DFT results

HSE06 + Boltzmann transport with a constant mean free path predicts that Heusler ScPd2Sn (Fm-3m) (r2SCAN-relaxed structure) (remark: the same calculation in r2SCAN missed its lab check) has a 1/(e·abs(mean R_H)) at 295 K of 1.75 ×10²² cm⁻³ and a 295 K Hall mobility per nm of MFP of 2.61 cm²/Vs.